First-principles data

rev-vdW-DF2 run on the reaction SiBr4* → SiBr3* + Br* on Si-terminated hexagonal MoSi2(10-11) (remark: the surface itself rearranges) finished: bromine-silicon distance in the activated complex (bond being broken) = 2.58 angstrom, ν‡ (magnitude of the imaginary frequency, fixed slab) = 39 cm^-1, q_Bader(ads) at the TS = -0.40 e, E_ZPE(TS) − E_ZPE(IS) = -0.03 eV